First-principles data

compound	symmetry	system	method	remark	formation energy E_f [eV]
Zr3TiN4	Cmmm	neutral missing zirconium atom (V_Zr) (site 1 of 2), 32-atom cell, from the pure elements	hybrid DFT (HSE06)	doubtful: it includes the strain energy of another functional's geometry	2.30
MgLaGa2Al	I-4m2	neutral La-on-Mg antisite, 25-atom cell, from the pure elements	PET-MAD-S 1.6 (machine-learned potential)	-	1.31
MgZr3C2	P6_3/mmc	neutral zirconium self-interstitial (Zr_i), 36-atom cell, from the pure elements	hybrid DFT (HSE06)	doubtful: it includes the strain energy of another functional's geometry	0.84
ScPd14Au	P4/mmm	neutral missing palladium atom (V_Pd) (site 2 of 5), 32-atom cell, from the pure elements	DFT (r2SCAN)	-	0.96
Mo3VSe3Te5	P3m1	neutral vanadium on the selenium site (site 1 of 3), 36-atom cell, from the pure elements	DFT-LDA	doubtful: it includes the strain energy of another functional's geometry	3.51
MoPd2Ge3	Pmc2_1	neutral palladium on the germanium site (Pd_Ge) (next to 2 Ge, 1 Mo and 5 Pd), 24-atom cell, from the pure elements	PET-MAD-S 1.6 (machine-learned potential)	-	0.99
ScNiNO	Pmmm	neutral missing scandium atom (V_Sc), 32-atom cell, from the pure elements	DFT (PBEsol)	-	8.34
Ba2Ag6As5	I4/mmm	neutral Ba vacancy, 26-atom cell, from the pure elements	DFT (r2SCAN)	-	3.82